First-principles data

| Compound | Symmetry | System | Functional | Remark | Change in defect formation energy at -2% biaxial strain in the (001) plane, most favorable orientation, charge state +1, Fermi level at the VBM [meV] |
|---|---|---|---|---|---|
| zinc-blende ZnSe | F-43m | vacancy of Se next to a vacancy of Zn, in its lowest form at each charge | DFT-HSE06 | it may have changed its form; not checked against measurements | 0 |